| crystal | case | theory | remark | germanium-73 hyperfine tensor eigenvalue closest to zero [MHz] | ⁷³Ge A-tensor principal component (second largest in magnitude) [MHz] | principal ⁷³Ge HFCC of greatest magnitude [MHz] |
|---|---|---|---|---|---|---|
| alpha-quartz GeO2 | N_{O}-N_{O}, charge -1, spin 1/2, about C1 symmetry, nucleus: Ge with 1 N at 1.75 Å and 3 O at 1.77 to 1.79 Å, 4.39 Å from the atom with the most spin | HSE06 | this charge is never the stable one; the isotropic part lacks core polarization | -10.8 | -10.8 | -13.2 |